First-principles data

- Cl-decorated dangling bond on an As atom bonded to two Ga and one In near the interface between Al$_{2}$O$_{3}$ and the In$_{0.5}$Ga$_{0.5}$As(110) substrate, 0.6 Å below interface 1 on the In$_{0.5}$Ga$_{0.5}$As side, top Al$_{2}$O$_{3}$/In$_{0.5}$Ga$_{0.5}$As(110) interface: HSE06 (remark: one site in one model; the passivant doesn't stay bonded at the defect; the defect moves or rebonds away from this site; its depth differs with its charge) total spin magnetic moment (q = -1) 1 μB, nearest-neighbour distance of the Cl atom (Cl–Al), q = -1 2.243 Å, IAO charge on the chlorine atom (q = -1) -0.22 e, highest Hirshfeld atomic spin density, on As, q = -1 0.67 μB
- H_i near HfO$_{2}$/In-terminated InP(001), 0.5 Å into the amorphous HfO2 from interface 2, the lower cation-terminated (001) face of InP against HfO2, bonded to 1 H at charge +1, bonded to 1 Hf + 1 In at charge -1: HSE06 (remark: one site in one model; the defect moves or rebonds away from this site; a charge may be bound only by the small cell) total spin magnetic moment (q = 0) 1 μB, shortest bond length of the H atom, to H, charge state 0 0.748 Å, IAO charge on the hydrogen atom (q = 0) 0.03 e, highest Hirshfeld atomic spin density, on In, q = 0 0.23 μB